Q: What does PBEsol give for the (21-30) surface of Nb4BAs3 (P63/mmc)?
A: The specific surface energy is 2.5 J/m^2.

Task: estimate the r²SCAN+rVV10 result for ordered GaSe₀.₇₅S₀.₂₅ (001) (P2/m).
Answer: valence band maximum below the vacuum level 5.9 eV

Task: estimate the HSE06 result for LiHoS₂ (R3̄m) (remark: 4f levels left out).
Answer: calculated electronic band gap 2.8 eV

Q: What does r2SCAN give for Ag₂Au₄Bi (Cmcm)?
A: The mean atomic volume is 20 Å^3/atom.

Q: What does Boltzmann equation in r²SCAN+U give for Na₂VO₃ (Cmc2₁) (temperature: 300)?
A: The mean relative phonon linewidth at room temperature (r2SCAN+U) is 3.4 % and the relative contribution of phonon coherences to the lattice thermal conductivity at room temperature (BTE, r2SCAN+U) is 14.01 %.

Task: estimate the HSE06 result for Ag₂MgGeSe₄ (I4̄2m).
Answer: calculated electronic band gap 1.2 eV

Task: estimate the HSE06 result for K₁₀Mg₄Ge₄S₁₇ (P4̄b2).
Answer: calculated direct gap Eg^dir 3.24 eV, density 2.23 g/cm^3 and energy above the lowest-energy combination of other phases 18 meV atom⁻¹

Task: estimate the r2SCAN result for TiW3P4 (P-6m2).
Answer: mean atomic volume 15 Å^3/atom

Task: estimate the r2SCAN result for Cs₂NaP₃O₉ (P2₁3).
Answer: mean atomic volume 18 Å^3/atom

Task: estimate the PBE0 result for BeCl₂ (beryllium chloride) (I4̄3m).
Answer: static dielectric constant κ 4

Q: What does r2SCAN give for CsBa₂Pd₂Si₁₅ (I4̄m2)?
A: The magnetization M is 0.0 μB/atom.

Task: estimate the HSE06 result for CsYHf₂Te₆ (Cmc2₁).
Answer: calculated direct gap Eg^dir 1.75 eV

Q: What does r2SCAN give for CuZn2GaS4 (P2221)?
A: The a-axis lattice thermal conductivity at room temperature (r2SCAN, phonon BTE) is 15.00 W/(m K), the b-axis lattice thermal conductivity at room temperature from the Boltzmann transport equation with r2SCAN is 14.42 W/(m K), the c-axis lattice thermal conductivity at room temperature from the Boltzmann transport equation with r2SCAN is 14.57 W/(m K), the mean free path above which phonons carry half of the heat at room temperature (Boltzmann transport, r²SCAN) is 273.4 nm, the mean κ_lat at room temperature with no phonon–isotope scattering (r2SCAN phonon BTE) is 14.90 W/(m K) and the τ_4ph⁻¹/τ_tot⁻¹ for heat-carrying modes (r2SCAN-BTE, T = 300 K) is 14.5 %.

Task: estimate the PBEsol+U, of the electrons alone, at long wavelengths result for CrTiNbO6 (P3).
Answer: refr. index 2.790 and Δn 0.005

Task: estimate the r²SCAN with the gap of G₀W₀@r²SCAN, with independent particles result for ordered Mg₀.₅Zn₀.₅AlSbTe (P2₁) (gap: G0W0, wavelength: 633, height: 127).
Answer: highest principal refractive index n_max (633 nm) 3.00

Q: What does r2SCAN give for IrO2 (Pa-3)?
A: The density is 12.78 g/cm^3, the energy above the lowest-energy combination of other phases is 82 meV atom⁻¹, the cohesive energy per atom is 5.14 eV/atom and the total DOS at the Fermi energy is 0.48 per eV per atom.
In the lab, IrO2 (tetragonal, P42/mnm) shows a density of 11.7 g/cm³ (298 K) and a cohesive energy of 4.6736 eV per atom (0 K).

Task: estimate the r²SCAN+rVV10 result for TiNb2SbTe6 (Fmm2).
Answer: enthalpy of formation -0.6 eV/atom

Task: estimate the Ziman's formula (on r²SCAN's electron-phonon coupling, with PBEsol's spin-orbit correction) result for Sc3HfN4 (Cmmm).
Answer: phonon-limited (1/ρ)(dρ/dT) at room temperature 0.525 % per K

Q: What does HSE06 give for Cs₂HfWB₂O₉ (P2₁2₁2₁)?
A: The calculated direct gap Eg^dir is 5.65 eV.

Q: What does Boltzmann equation in PET-MAD, on a structure that the potential relaxed and DFT didn't give for CsZnAuTe₂ (Cmme) (temperature: 300)?
A: The mean lattice thermal conductivity κL at room temperature (BTE, machine learning potential) is 0.44 W/(m K), the MLIP-BTE lattice thermal conductivity κL in the best-conducting direction at room temperature is 0.56 W/(m K), the phonon thermal conductivity κph in the direction where it is lowest, from the Boltzmann equation with an ML potential at room temperature is 0.25 W/(m K), the ratio of maximum to minimum directional lattice thermal conductivity at room temperature from the Boltzmann transport equation with a machine learning interatomic potential is 2.27, the isotropic average of κl at room temperature in the absence of isotopic disorder (MLFF-based Boltzmann transport calculation) is 0.44 W/(m K) and the mean relative phonon linewidth at room temperature (BTE, machine-learning potential) is 6.86 %.

Task: estimate the r2SCAN result for MgTaN₂ (101̄4) (R3̄m).
Answer: specific surface energy 1.1 J/m^2

Task: estimate the r2SCAN result for FeCo₃Ni₂ (Cmmm).
Answer: enthalpy of formation 0.0 eV/atom

Q: What does r²SCAN+rVV10 give for KVCl6 (C2/c)?
A: The lowest optical phonon frequency at Γ is 35 1/cm and the wavenumber of the highest vibrational mode at the Brillouin zone center with TO–LO splitting is 389 1/cm.

Task: estimate the G₀W₀@r²SCAN result for rocksalt zirconium mononitride (Fm3̄m).
Answer: G0W0 quasiparticle lifetime of electrons 2 eV above the Fermi level 7.7 fs, G0W0 electron inelastic mean free path at 2 eV 7.2 nm, G0W0 electron inelastic mean free path at 5 eV 1.6 nm, inelastic lifetime τ of 2 eV holes in the G0W0 approximation 6.2 fs and inelastic scattering length of holes at 2 eV in the G0W0 approximation 5.7 nm

Q: What does HSE06 give for ZrSiSe (zirconium silicon selenide) (P4/nmm)?
A: The calculated electronic band gap is 0.0 eV.

Q: What does r²SCAN+rVV10 give for Na₃W₂O₇ (001) (P4₂/mnm)?
A: The specific surface energy is 0.5 J/m^2.

Q: What does PBEsol give for Hf₂TaN₂ (R3m)?
A: The shear modulus is 136 GPa and the tensile modulus is 347 GPa.

Q: What does r2SCAN give for AlF3 (Fd-3m)?
A: The shear modulus is 62 GPa and the tensile modulus is 149 GPa.

Task: estimate the r2SCAN result for Zr₅Mo (C2/m) (spin-orbit: if heavy).
Answer: logarithmic moment ω_log of the Eliashberg spectral function at the r2SCAN level, after any spin-orbit correction 12.8 meV, intrinsic London penetration depth from r²SCAN, with any correction for spin-orbit coupling 73 nm, clean-limit coherence length 25 nm, relative spread of the superconducting gap over the Fermi surface (r2SCAN, with any SOC correction) 32 % and λ⟨ω²⟩ (r2SCAN, with any SOC correction) 204 meV²

Task: estimate the r²SCAN+rVV10 result for CaGe₂As₂ (0001) (R3̄m).
Answer: specific surface energy 0.4 J/m^2

Task: estimate the r²SCAN, from the optical spectrum result for Mg₂Hg (I4/mmm).
Answer: Drude plasma frequency 6.84 eV

Task: estimate the r²SCAN+rVV10 result for Tl₂SnTeS₂ (001) (Pnma).
Answer: specific surface energy 0.2 J/m^2